DFT results

Within DFT-r2SCAN, Nd4B4O11F2 (space group C2/c) is found to have a static ε_r of 14.